When Nb2VB6 (R-3m) is calculated with MS2 (remark: doubtful: it includes the strain energy of another functional's geometry), the E_mix (ref. NbB2 and VB2, both P6/mmm) is 25.58 meV per atom.